DFT results

Crystal; Symmetry; Functional; Result
Ba2SmZrO6; C2/m; HSE06; highest spin magnetic moment among all atomic sites 4.320 Bohr magnetons
Mg2CdZnO4; I-42m; MACE-MPA-0+D3(BJ) (machine-learned potential); minimum optical phonon frequency ω_min at the Γ point (imaginary modes negative) 121.4 1/cm